First-principles data

Crystal, Symmetry, Method, Calculated G₀W₀ quasiparticle gap to which the spectrum is aligned [eV], Calculated fundamental band gap from G₀W₀ [eV]
Mg6NbO8, #65, G0W0 from r²SCAN, 2.62, 2.62